First-principles data

When MoPtRuTi [Pmmm] is calculated with PET-MAD-S 1.6 (machine-learned potential), the bulk modulus K is 232 GPa.
We ran PET-MAD-S 1.6+D3(BJ) (machine-learned potential) on Be6CdS7 [R3m] and found that its bulk modulus K is 89 GPa.